| Crystal | Case | Theory | Remark | ¹⁹⁷Au principal hyperfine coupling constant of smallest magnitude [MHz] | A(¹⁹⁷Au) principal value (second largest in magnitude) [MHz] | ¹⁹⁷Au principal hyperfine coupling constant of largest magnitude [MHz] | ¹⁹⁷Au isotropic hyperfine constant, core-polarization contribution [MHz] |
|---|---|---|---|---|---|---|---|
| diamond cubic elemental silicon | Au on a lattice site neighboring Bi on a lattice site (Au_{Si}–Bi_{Si}), charge -1, spin 1/2, about C1 symmetry, nucleus: Au with 3 Si at 2.35 to 2.38 Å and 1 Bi at 2.78 Å, part of the defect, 2.38 Å from the atom with the most spin | HSE06 | transition-metal guests' couplings missed their lab check; the orbital term is left out, and may be large | -4.60 | -60.8 | -68.4 | -4.73 |